C₁₂GePb₂Si₉ [P3m1] | PW91 (remark: doubtful: it includes the strain energy of another functional's geometry) | E_mix (ref. PbSi₃C₄ and GeSi₃C₄, both P-43m) 6.724 meV/atom